1. lithium nickel oxide (LiNiO2) [C2, No. 5]: r²SCAN+U+rVV10 magnetization M 0.00 μB per atom
2. Ca2Ge2Bi [P4/mbm, No. 127]: DFT (r2SCAN) magnetization M 0.00 μB per atom
3. Rb4SnSbI3 [P3m1, No. 156]: r²SCAN+rVV10 magnetization M 0.00 μB per atom
4. BaPbSiO3(SeO3) [Cm, No. 8]: DFT (r2SCAN) magnetization M 0.00 μB per atom
5. TiMoPd6 [P63/mmc]: DFT (r2SCAN) magnetization M 0.27 μB per atom
6. Ti5Rh [C2/m, No. 12]: DFT (PBE) magnetization M 0.00 μB per atom
7. Al2HfO4Cl2 [I4/mmm, No. 139]: DFT (r2SCAN) magnetization M 0.00 μB per atom
8. YFe2Ge2 [I4/mmm, No. 139]: DFT (PBE) magnetization M 0.00 μB per atom
9. Cs2CdTiTe4 [I-42m, No. 121]: DFT (r2SCAN) magnetization M 0.00 μB per atom
10. Li2NiN [P6/mmm]: DFT (PBEsol) magnetization M 0.00 μB per atom
11. AlCrV2O6 [R3, No. 146]: r²SCAN+U magnetization M 0.10 μB per atom
12. calcium fluoride (CaF2) [P6_3/mmc, No. 194]: hybrid DFT (HSE06) magnetization M 0.00 μB per atom
13. TlAgS [P21/m]: r²SCAN+rVV10 magnetization M 0.00 μB per atom
14. Nb3SeI7 [P3m1, No. 156]: r²SCAN+rVV10 magnetization M 0.00 μB per atom
15. monoclinic Ba2CoSi2O7: r²SCAN+U magnetization M 0.00 μB per atom
16. COS [R3m]: r²SCAN+rVV10 magnetization M 0.00 μB per atom